DFT results

Calculations on Ni(CH2CHCH2)Cp adsorbed on Al/Ni-terminated NiAl(110) with rev-vdW-DF2 yield a length of the longest Ni-C bond within the adsorbed species of 2.15 Å and a largest C-C bond length inside the adsorbate of 1.44 Å.